Calculations on PbGe2Te3 (P-3m1) with DFT (r2SCAN) yield an energy of formation of -0.15 eV/atom.